{"formula": "a free-standing (-111) film of 5 cation layers cut from monoclinic (P21/c) ZrO2", "case": "with 4 × (O replaced by NH) on each face per 44 Å² cell", "xc": "r2SCAN+rVV10", "remark": "not checked against measurements", "mean bond length of O bound to 3 cations (at the surface) [Å]": 2.12, "mean Bader charge of O bound to 3 cations (at the surface) [e]": -1.33, "mean bond length of O bound to 4 cations (at the surface) [Å]": 2.21, "mean Bader charge of O bound to 4 cations (at the surface) [e]": -1.37}
{"formula": "slab model of the orthorhombic Pca21 HfO₂ (111) surface (free-standing, 5 cation layers)", "case": "polar c axis, coverage of 4 H₂O per 45 Å² on each face", "xc": "r2SCAN+rVV10", "remark": "not checked against measurements", "mean bond length of O bound to 3 cations (at the polarization's negative face) [Å]": 2.10, "mean Bader charge of O bound to 3 cations (at the polarization's negative face) [e]": -1.31, "mean bond length of O bound to 4 cations (at the polarization's negative face) [Å]": 2.18, "mean Bader charge of O bound to 4 cations (at the polarization's negative face) [e]": -1.34, "mean bond length of OH bound to 1 cation (at the polarization's negative face) [Å]": 2.06, "mean Bader charge of OH bound to 1 cation (at the polarization's negative face) [e]": -0.66}
{"formula": "slab model of the orthorhombic Pca21 Hf₀.₅Zr₀.₅O₂ (011) surface (free-standing, 8 cation layers)", "case": "polar along c, Hf and Zr ordered in alternate layers, positive face with 4 adsorbed H₂O minus 1 H⁺, negative face with 4 adsorbed H₂O plus 1 H⁺, all per 37 Å²", "xc": "r2SCAN+rVV10", "remark": "not checked against measurements", "mean bond length of O bound to 3 cations (at the polarization's positive face) [Å]": 2.10, "mean Bader charge of O bound to 3 cations (at the polarization's positive face) [e]": -1.31, "mean bond length of OH bound to 1 cation (at the polarization's positive face) [Å]": 2.09, "mean Bader charge of OH bound to 1 cation (at the polarization's positive face) [e]": -0.67, "mean bond length of OH bound to 2 cations (at the polarization's positive face) [Å]": 2.15, "mean Bader charge of OH bound to 2 cations (at the polarization's positive face) [e]": -0.70}